Calculated properties

Formula, Space group, Case, Method, Remark, Result
In, -, "thin (111)-oriented layer, thickness ~10 Å, Pb replacing the outermost In atoms", PBEsol+D3, doubtful, density of states within about 0.2 eV of the Fermi energy 0.448 states/eV per atom
MgPb, C2/m, -, vdW-DF2, -, density of states within about 0.2 eV of the Fermi energy 0.424 states/eV per atom; mean Fermi velocity ⟨vF⟩ 9.430 10⁵ m/s
(001)-oriented PaC2 surface, "I4/mmm, #139", 6.1 Å thick film, LDA, -, density of states within about 0.2 eV of the Fermi energy 1.415 states/eV per atom
K, -, "thin (001)-oriented layer, thickness ~8 Å, Li replacing the outermost K atoms", PW91, doubtful, density of states within about 0.2 eV of the Fermi energy 0.887 states/eV per atom